Task: estimate the r²SCAN+rVV10 result for a cubic Pt(110)/trigonal La2O3(01-11) stack (remark: this method failed a lab check: work of separation).
Answer: work of separation 1.59 J/m²

Task: estimate the dielectric-dependent PBE0 result for amorphous Hf0.6Si0.4O2 on 4H-SiC (remark: a learned potential made the glass).
Answer: theoretical insulator gap 7.37 eV